Nb2ZnAl3 (space group R-3m)
functional: RPA@r2SCAN
formation energy from the elements: -0.34 eV per atom

La2Zn5Ga3 (space group P-4m2)
functional: SOGGA
formation energy from the elements: -0.46 eV per atom

trigonal Na$_2$TeF$_6$ (space group P$\bar{3}$1c)
functional: r2SCAN
formation energy from the elements: -2.56 eV per atom

orthorhombic zirconium chromium antimonide ZrCrSb (space group Pnma)
functional: r2SCAN+rVV10
formation energy from the elements: -0.48 eV per atom

orthorhombic Zr-Sc-Pt-Hg compound ZrSc$_2$Pt$_3$Hg$_3$ (space group Amm2)
functional: PBEsol
formation energy from the elements: -0.72 eV per atom

Ba6Bi3O2 (space group I4/mmm)
functional: r2SCAN+rVV10
formation energy from the elements: -1.77 eV per atom

GeBi2Sb2Se7 (space group P-3m1)
functional: rVV10
formation energy from the elements: -0.31 eV per atom

orthorhombic Sr$_4$Ni$_5$Pd$_3$Sn$_2$Ge$_6$ (space group Fmm2)
functional: MACE-MPA-0 (machine-learned potential)
formation energy from the elements: -0.54 eV per atom